* electron-induced loss of a singly charged fluorine cation from gas-phase SnF₂I leaving neutral SnFI and 2 free electrons: PBE0-D3(BJ)//ωB97X-D3(BJ) (remark: not checked against measurements) thermochemical threshold Eth(0 K) 20.36 eV
* formation of the HCN⁺/H⁻ ion pair in electron collisions with free H₂CN molecules, parent molecule: methaniminyl radical: B2GP-PLYP-D3(BJ)//ωB97X-D3(BJ) (remark: not checked against measurements) thermochemical threshold Eth(0 K) 14.03 eV